Simulation summary

- orthorhombic calcium magnesium oxide Ca$_{2}$MgO$_{3}$ (space group #71), oxygen-site phosphorus (site 2 of 2), 1 of 15 replaced: DFT (r2SCAN) total magnetic moment per cell 1 μB, largest local magnetic moment (spin contribution) 0.418 μB
- rhombohedral MgIn$_{2}$GeO$_{6}$ (space group #146), oxygen-site phosphorus (site 2 of 2), 1 of 24 replaced: DFT-LDA total magnetic moment per cell 1 μB, largest local magnetic moment (spin contribution) 0.505 μB
- cubic strontium metasilicate (SrSiO$_{3}$) (space group #221), silicon-site iridium, dopant: Ir, 25%: mBJ total magnetic moment per cell 1 μB, largest local magnetic moment (spin contribution) 0.582 μB
- cubic Np$_{4}$SO$_{3}$ (space group #221), neptunium-site tantalum (next to 4 O and 2 S), dopant: Ta, 6.25%: DFT (r2SCAN) total magnetic moment per cell 54.55 μB, largest local magnetic moment (spin contribution) 3.891 μB
- beta-tellurium(VI) oxide, tellurium-site titanium, 1 of 8 replaced: r2SCAN+SOC total magnetic moment per cell 1.973 μB, largest local magnetic moment (spin contribution) 0.213 μB, largest orbital moment magnitude on any atom 0.002 μB
- L12 VPd$_{3}$, palladium-site yttrium, 1 of 24 replaced: DFT (PBEsol) (remark: doubtful) total magnetic moment per cell 12.53 μB
- Mg3Pb5S7Se (space group Cm), Cl substituting for S (site 7 of 7), 1 in 21: optPBE-vdW (remark: doubtful) total magnetic moment per cell 0.246 μB, largest local magnetic moment (spin contribution) 0.008 μB
- monoclinic indium gallium aluminum phosphide In$_{3}$GaAl$_{2}$P$_{6}$ (space group #6), neutral vacancy on the phosphorus sublattice (site 5 of 6), 24-atom simulation cell: DFT (PBEsol) (remark: doubtful: the moment doesn't fit the electron count, so bands are partly filled on this k-mesh) total magnetic moment per cell 0.778 μB, largest local magnetic moment (spin contribution) 0.088 μB
- MnPt8 (space group I4/mmm), neutral Mn-on-Pt antisite (next to 1 Mn and 11 Pt), 27-atom cell: DFT (PBEsol) (remark: doubtful) total magnetic moment per cell 16.17 μB
- zircon-type lutetium vanadate (space group #141), lutetium-site ytterbium, 1 of 6 replaced: MS0 (remark: 4f moments left out) total magnetic moment per cell 0.000 μB, largest local magnetic moment (spin contribution) 0.000 μB
- LaAuS2 (space group Pbcm), As substituting for S (5-fold site), 1 in 16: PBEsol+D3(BJ) (remark: doubtful) total magnetic moment per cell 0.340 μB, largest local magnetic moment (spin contribution) 0.096 μB
- tetragonal distrontium stannate (Sr$_{2}$SnO$_{4}$) (space group #138), strontium-site silver, 1 of 8 replaced: DFT (PBEsol) total magnetic moment per cell 1 μB, largest local magnetic moment (spin contribution) 0.309 μB
- KNbO3 (space group P4mm), Ge substituting for Nb, 1 in 8: DFT (r2SCAN) total magnetic moment per cell 1 μB, largest local magnetic moment (spin contribution) 0.162 μB
- NaAuI4O12 (space group P1), Si substituting for I (site 2 of 4), 1 in 8: v2-sregTM total magnetic moment per cell 1.016 μB, largest local magnetic moment (spin contribution) 0.224 μB
- gamma-InSe (space group R3m), Pt substituting for In (site 2 of 2), 1 in 14: DFT (r2SCAN) total magnetic moment per cell 1 μB, largest local magnetic moment (spin contribution) 0.364 μB
- chalcopyrite-type CuPN$_{2}$, copper-site palladium, 1 of 16 replaced: r2SCAN+rVV10 total magnetic moment per cell 1 μB, largest local magnetic moment (spin contribution) 0.574 μB
- trigonal W$_{2}$SeTe$_{3}$ (space group #164), selenium-site phosphorus, 1 of 8 replaced: SOGGA (remark: doubtful: the moment doesn't fit the electron count, so bands are partly filled on this k-mesh) total magnetic moment per cell 0.556 μB, largest local magnetic moment (spin contribution) 0.075 μB
- tetragonal cesium potassium palladium hydride CsKPdH$_{2}$ (space group #107), neutral vacancy on the hydrogen sublattice (5-fold site), 25-atom simulation cell: DFT (r2SCAN) total magnetic moment per cell 0.999 μB, largest local magnetic moment (spin contribution) 0.181 μB
- NaBC (space group P-6m2), Ge substituting for B, 1 in 12: hybrid DFT (HSE06) (remark: doubtful) total magnetic moment per cell 0.000 μB, largest local magnetic moment (spin contribution) 0.000 μB
- orthorhombic strontium hafnium oxide (SrHfO$_{3}$) (space group #63), strontium-site rhodium (4-fold site), 1 of 8 replaced: N12 total magnetic moment per cell 3 μB, largest local magnetic moment (spin contribution) 2.173 μB
- monoclinic Pb$_{3}$TeO$_{4}$I$_{2}$ (space group #5), neutral iodine antisite on the lead site (site 2 of 3), 30-atom simulation cell: r2SCAN+rVV10 total magnetic moment per cell 1 μB, largest local magnetic moment (spin contribution) 0.310 μB
- rhombohedral In$_{2}$Al$_{3}$P$_{3}$Sb$_{2}$ (space group #160), indium-site magnesium (next to 1 P and 3 Sb), 1 of 8 replaced: DFT-LDA (remark: doubtful: the moment doesn't fit the electron count, so bands are partly filled on this k-mesh) total magnetic moment per cell 0.582 μB, largest local magnetic moment (spin contribution) 0.056 μB
- trigonal Si$_{8}$Ge$_{5}$Sn$_{3}$ (space group #156), silicon-site manganese (site 5 of 8), 1 of 24 replaced: DFT (PBEsol) (remark: doubtful: the moment doesn't fit the electron count, so bands are partly filled on this k-mesh) total magnetic moment per cell 3.5 μB, largest local magnetic moment (spin contribution) 3.128 μB
- tetragonal Rb$_{2}$PtBr$_{2}$I$_{4}$ (space group #139), bromine-site selenium, 1 of 8 replaced: hybrid DFT (HSE06) total magnetic moment per cell 1 μB, largest local magnetic moment (spin contribution) 0.524 μB